HSE06+BSE predicts that CH₃SnNO (No. 62) has an E_b (lowest direct exciton) of 2.004 eV, an energy of the lowest optically active exciton of 4.903 eV and a refractive index at 589 nm including excitonic effects of 1.855.

mBJ predicts that Ba₆SnO₈ (No. 225) has a calculated E_gap of 3.9 eV.

r2SCAN gives PdCoNi₄ (No. 47) a D(E) averaged from about 0.2 eV below to about 0.2 eV above E_F of 1.083 states/eV per atom, a DOS spin polarization near E_F of -74.40 % and a largest atomic spin magnetic moment of 1.999 Bohr magnetons.

MACE-MPA-0 (machine-learned potential) gives TaW₂C₂ (No. 166) a cell volume per atom of 12 Å3/atom.

MS2 gives AgNaIn₂Te₄ (No. 121) an electron band mass of 0.10 mₑ.

SevenNet-l3i5 (machine-learned potential) gives In₃AlP₂Sb₂ (No. 6) a polycrystalline shear modulus in the Voigt-Reuss-Hill approximation of 19.65 GPa, an E_Hill of 51.76 GPa, a Poisson's ratio (Hill) of 0.317, an empirical Vickers hardness estimate of 2.966 GPa, a longitudinal acoustic velocity (polycrystalline average) of 3.931 km/s and a polycrystalline shear wave velocity of 2.033 km/s.

HSE06 predicts that Pd₂CoNiGe₂ (No. 115) has a calculated E_gap of 0.0 eV.

r²SCAN+D3(BJ) gives CS₂ (No. 205) a hole effective mass m_h* harmonically averaged over directions of 1.663 mₑ, a polycrystalline shear modulus in the Voigt-Reuss-Hill approximation of 3.32 GPa, an E_Hill of 8.59 GPa, an elastic modulus C11 of 10.23 GPa and an elastic modulus C12 of 5.42 GPa.